Calculated properties

formula  system  method  remark  result
a free-standing (100) film of 6 cation layers cut from non-polar orthorhombic (Pbcn) ZrO2  indexed on a 5.0 × 5.6 × 5.2 Å cell, in-plane lattice relaxed, with areas as cut, bare  r²SCAN+rVV10  not checked against measurements; the Pbcn crystal isn't quite a minimum; the film left that phase as it relaxed, and what it became depends on the search; the k-mesh can miss a band edge  ionisation energy (mean of both faces) 7.55 eV; electron affinity (mean of both faces) 3.59 eV
substrate-free HfO2 film with a thickness of 10 cation layers, cut parallel to the (111) plane of the polar Pca21 crystal  polar axis c, with 1 × (OH⁻ added on the positive face and H⁺ added on the negative face) per 45 Å² cell  one-shot HSE06 on r²SCAN+rVV10 orbitals and geometries  this method missed its lab check; sensitive to the arrangement of H; the k-mesh can miss a band edge  ionisation energy (from the bulk band edge, polarization's positive face) 7.95 eV; ionisation energy (from the bulk band edge, polarization's negative face) 7.10 eV
a free-standing (0001) film of 7 cation layers cut from α (corundum, R-3c) Al2O3  indexed on a 4.8 × 4.8 × 13.0 Å cell, 2×2 cell, bare, doped with 1 Ga for Al per 78 Å² cell, dopants in the middle layers  one-shot HSE06 on r²SCAN+rVV10 orbitals and geometries  not checked against measurements; the k-mesh can miss a band edge  ionisation energy (face with the higher vacuum level) 7.50 eV; ionisation energy (face with the lower vacuum level) 7.42 eV; electron affinity (face with the higher vacuum level) 1.26 eV; electron affinity (face with the lower vacuum level) 1.18 eV; computed band gap (counting any surface states) 6.2 eV
free-standing (001) slab of monoclinic (P21/c) ZrO2 with 6 cation layers  2×1 cell, bare, doped with 2 La for Zr and 1 O vacancy per 54 Å² cell, dopants in the second cation layer  one-shot HSE06 on r²SCAN+rVV10 orbitals and geometries  not checked against measurements; includes a lasting rearrangement of the host; the k-mesh can miss a band edge  ionisation energy (face near the dopants) 8.36 eV; ionisation energy (far face) 8.87 eV; electron affinity (face near the dopants) 3.01 eV; electron affinity (far face) 3.52 eV; computed band gap (counting any surface states) 5.3 eV